We ran DFT (r2SCAN) on Th2Ni17-type Lu2Co17 and found that its largest atomic moment is 1.93 μB, its magnetisation is 1.42 T, its size of the spin polarisation at Fermi level is 65 % and its lead of parallel spins over the best other order is 89 meV per magnetic atom. In the lab, Lu2Co17 (P63/mmc) shows a saturation magnetisation of 1.24 T (Th2Ni17 type, 298 K).

We ran DFT (r2SCAN) on F1 O7 Ta3 (Cmm2, no. 35) and found that its net magnetic moment is 0.00 μB/atom.

We ran DFT (PBE) on Co3 Hf1 (Pm-3m, no. 221) and found that its largest atomic moment is 1.06 μB, its magnetisation is 0.61 T, its size of the spin polarisation at Fermi level is 91 % and its lead of parallel spins over the best other order is 32 meV per magnetic atom. Measurements on Co3 Hf1 (C15, Fd-3m) find a saturation moment per atom of 0.09 μB.

When Os1 Ru1 V2 (Fm-3m, no. 225) is calculated with DFT (r2SCAN), the shear modulus is 117 GPa and the Young's modulus is 307 GPa.

We ran DFT (r2SCAN) on Rb5K5Cd3O8 (Cm) and found that its formation energy is -1.21 eV/atom.

When K1 Na1 O4 S1 (I-4, no. 82) is calculated with hybrid DFT (HSE06), the computed least direct gap is 6.90 eV, the density is 2.26 g/cm³ and the energy above competing phases is 47 meV/atom.

We ran hybrid DFT (HSE06) on Ba1 Cl3 Cs1 (Imma, no. 74) and found that its computed band gap is 6.43 eV.

When Ba4 Fe3 Hf1 O12 (R3m, no. 160) is calculated with DFT (r2SCAN), the computed least direct gap is 0.70 eV.

When Os3 Re1 (P63/mmc, no. 194) is calculated with DFT (PBE), the shear modulus is 252.1 GPa and the Young's modulus is 624 GPa.

When TlAuSe (Pmma) is calculated with DFT (PBEsol), the net magnetic moment is 0.00 μB/atom.

When Li1 Rb1 S4 Zn3 (I-4m2, no. 119) is calculated with HSEsol, the formation energy is -0.83 eV/atom.

When Al12 Mg16 Ti1 (I-43m, no. 217) is calculated with DFT (r2SCAN) (remark: the magnetic order is undecided), the largest atomic moment is 0.80 μB, the magnetisation is 0.02 T, the size of the spin polarisation at Fermi level is 10 % and the lead of parallel spins over the best other order is 6 meV per magnetic atom.

We ran DFT (PBE) on Co4 Fe6 Zn1 Zr1 (P-4m2, no. 115) and found that its largest atomic moment is 2.70 μB, its magnetisation is 1.47 T, its size of the spin polarisation at Fermi level is 7 % and its lead of parallel spins over the best other order is 118 meV per magnetic atom.

When ScRe2 (P63/mmc) is calculated with DFT (PBE), the net magnetic moment is 0.00 μB/atom.

When MgHf3OsRh3 (P4/nmm) is calculated with DFT (PBE), the net magnetic moment is 0.00 μB/atom.

When ordered In0.5Al0.5Se (I4/mcm, no. 140) is calculated with r2SCAN+rVV10 (remark: the crystal is unstable), the energy to give off solid Se is 1.57 eV per Se atom.